Within a mean-field microkinetic model on RPBE//rev-vdW-DF2 (worse than guessing on published processes), the RhH(PF3)4/O3 thermal ALD process for Rh on Rh(111) (doses: 10 Pa for 2 s then 100 Pa for 10 s, with 5 s purges) (remark: this model missed its lab check; no growth of Rh, with solid RhO2 favoured; that may be false, as this functional puts deposition too far uphill) is found to have a net GPC (Rh, 100 °C) of 0.00 atoms/nm², a net GPC (Rh, 200 °C) of 0.00 atoms/nm² and a net GPC (Rh, 300 °C) of 0.00 atoms/nm².